Computed values

Fe substituting for Pd in SrPd3CuB in P6/mmm (1 in 18) was studied in DFT (PBEsol), where its energy of substitution equals 1.5 eV.
Ti₆In₂N(111) in Fm3̄m (19.1 Å thick film) was studied in vdW-DF-cx, where its average DOS within approximately ±0.2 eV of the Fermi level equals 1.321 states/eV per atom.
YZnNiGe₂(100) in I4̄m2 (8.0 Å thick film) was studied in DFT-LDA (remark: doubtful: it includes the strain energy of another functional's geometry), where its γ_surf equals 1.5 J/m2.
Within WC, LaSc₂Rh₉(100) in C2/m (8.4 Å thick film) is found to have a WF of 4.2 eV.
Pb4Se3Te in Imm2 was studied in HISS+SOC (remark: doubtful: the gap is so narrow that the bands may be crossed or inverted), where its computed direct gap Eg,dir equals 0.137 eV.
Co₄Ga in I4/m was studied in DFT (PBEsol), where its average DOS within approximately ±0.4 eV of the Fermi level equals 1.252 states/eV per atom, its DOS spin polarization near EF equals -56.20 % and its highest spin magnetic moment among all atomic sites equals 1.322 μB.
Within HSE06 hybrid DFT, Y-site Lu in alpha-YC₂ (1-in-8 replacement) is found to have an average DOS within approximately ±0.4 eV of the Fermi level of 0.216 states/eV per atom.
Within HSEsol, La₂Pd₂Au₃(001) in C2/m (6.7 Å thick film) (remark: doubtful: it includes the strain energy of another functional's geometry) is found to have a γ_surf of 1.3 J/m2.